formula; symmetry; system; method; result
Zr3SiN; Cmcm; -; r2SCAN; atomic volume 16.6 Å³ per atom
monoclinic Cu2Ba4O7; C2/m; temperature: 900, bands: hse06, carriers: electrons, doping: 19; strained cells' stresses (r2SCAN+U); longitudinal (P-wave) modulus fed into AMSET 84 GPa